DFT results

TiRuO3 (space group R3c, rhombohedral) by ωB97X → calculated bandgap energy 5.91 eV
C6H16O14 (space group P-1, triclinic), pressurized to 2 GPa by rVV10 → conduction-band effective mass 0.67 m_0
Pb2MgZnS4 (space group Pm) by hybrid DFT (HSE06) → volume per atom 27.8 Å³/atom
Sc6SnGeO4 (space group C2/m, monoclinic) by DFT (r2SCAN) → calculated bandgap energy 0.00 eV
ordered MnSe0.5Te0.5 (space group Pmmn, orthorhombic), (001) biaxial strain, ε = +2% by DFT (r2SCAN) (remark: not the ground state) → volume per atom 23.5 Å³/atom
Mg3HgSe2Te2 (space group Amm2) by DFT-PBEsol → enthalpy of formation -0.79 eV atom⁻¹
Cu5Ir (space group Amm2, orthorhombic) by hybrid DFT (HSE06) → calculated bandgap energy 0.00 eV
Ru2As3N (space group Pm, monoclinic) by PET-MAD-S 1.6 (machine-learned potential) → bulk elastic modulus 174 GPa
Mg2Zn2SSe3 (space group R3m, rhombohedral) by MS2 (remark: doubtful: it includes the strain energy of another functional's geometry) → enthalpy of formation -1.01 eV atom⁻¹
MgLa2C2 (space group I4/mmm, tetragonal) by DFT (r2SCAN) → reflectance (589 nm) 38.01 %, refractive index at 589 nm 2.543, extinction coefficient at 589 nm 1.964, refractive index at 193 nm 1.693, extinction coefficient at 193 nm 1.343
Pb2W2N5 (space group C2/m, monoclinic) by DFT-PBEsol → density of states within about 0.2 eV of the Fermi energy 0.367 states/eV per atom
W2S3 (space group P2_1/m, monoclinic), (001) biaxial strain, ε = +1% by DFT (r2SCAN) → density of states within about 0.2 eV of the Fermi energy 0.292 states/eV per atom, elastic strain energy 2.247 meV atom⁻¹, ⟨σ∥⟩ (tension positive) 2.272 GPa